formula & symmetry & case & functional & remark & result \\
\hline
orthorhombic ordered Ta$_{0.5}$Nb$_{0.5}$C & Imm2, No. 44 & fixed TaMoC$_2$ cell & DFT-PBE & - & density of states within about 0.2 eV of the Fermi energy 0.736 states/eV per atom; average Fermi velocity 3.567 10⁵ m/s \\
cubic AlTi$_3$Ni$_4$ & Im$\bar{3}$m, No. 229 & - & DFT-PBEsol & - & density of states within about 0.2 eV of the Fermi energy 1.155 states/eV per atom \\
orthorhombic Al$_2$Sn & Immm, No. 71 & under 4 GPa pressure & DFT (LDA) & - & density of states within about 0.2 eV of the Fermi energy 0.433 states/eV per atom; average Fermi velocity 14.32 10⁵ m/s \\
tetragonal W$_2$Ta$_2$CN$_3$ & P4/mmm, No. 123 & under 8 GPa pressure & DFT (LDA) & - & density of states within about 0.2 eV of the Fermi energy 0.533 states/eV per atom \\
orthorhombic AuCoFeCu & Pmm2, No. 25 & biaxially strained by +0.8% in the (001) plane & DFT-PBE & - & density of states within about 0.2 eV of the Fermi energy 0.603 states/eV per atom; average Fermi velocity 4.158 10⁵ m/s; spin polarization around the Fermi energy -44.96 %; largest local magnetic moment (spin contribution) 2.869 Bohr magnetons; strain energy per atom 0.214 meV/atom; half-trace of the in-plane stress tensor (compression negative) 0.406 GPa \\
orthorhombic ordered RuP$_{0.5}$As$_{0.5}$ & Pmc2$_1$, No. 26 & - & DFT-PBE & - & density of states within about 0.2 eV of the Fermi energy 0.543 states/eV per atom \\
CdBi2 & I4122 & - & DFT-PBEsol & doubtful & density of states within about 0.2 eV of the Fermi energy 0.140 states/eV per atom \\
monoclinic V$_2$CoS$_2$Se$_2$ & Cm, No. 8 & - & WC & - & density of states within about 0.2 eV of the Fermi energy 0.662 states/eV per atom \\
monoclinic ordered Ga$_{1.5}$Al$_{0.5}$NAs & Cm, No. 8 & - & DFT-r2SCAN & - & density of states within about 0.2 eV of the Fermi energy 0.025 states/eV per atom \\
tetragonal AlTlHfP$_2$ & P$\bar{4}$m2, No. 115 & fixed HfTlAlAs$_2$ cell & r2SCAN+rVV10 & doubtful: the k-mesh, or the interpolation on it, may be too coarse & density of states within about 0.2 eV of the Fermi energy 0.675 states/eV per atom \\
rhombohedral GeSc$_2$Se$_2$Te$_2$ & R3m, No. 160 & biaxially strained by +1% in the (0001) plane & DFT (LDA) & - & density of states within about 0.2 eV of the Fermi energy 0.231 states/eV per atom \\
MoWN2 & P4/mmm & on the lattice of ZrWN2 & AM05 & - & density of states within about 0.2 eV of the Fermi energy 0.769 states/eV per atom; average Fermi velocity 5.089 10⁵ m/s \\
trigonal Al$_6$CoRu$_3$ & P3m1, No. 156 & ε_[1$\bar{1}$00] = +0.5%, uniaxial & DFT-PBE & - & density of states within about 0.2 eV of the Fermi energy 0.509 states/eV per atom \\
cubic Sc$_2$AgAu & Fm$\bar{3}$m, No. 225 & - & optB88-vdW & - & density of states within about 0.2 eV of the Fermi energy 0.805 states/eV per atom; average Fermi velocity 3.757 10⁵ m/s; isotropic shear modulus μ (Hill approximation) 34.56 GPa; E$_{Hill}$ 92.87 GPa; second-order elastic constant C$_{11}$ 128.5 GPa; second-order elastic constant C$_{12}$ 84.02 GPa \\
cubic InCa & Pm$\bar{3}$m, No. 221 & uniaxial [111] strain of +2%, laterally clamped & PW91 & - & density of states within about 0.2 eV of the Fermi energy 0.498 states/eV per atom; average Fermi velocity 8.868 10⁵ m/s; strain energy per atom 2.668 meV/atom; uniaxial stress (tension positive) 1.408 GPa \\
orthorhombic TiWO$_4$ & Cmmm, No. 65 & shear strain of +3.38% between the [100] and [010] directions & PBE+U & - & density of states within about 0.2 eV of the Fermi energy 0.653 states/eV per atom; strain energy per atom 1.812 meV/atom; shear stress 1.540 GPa \\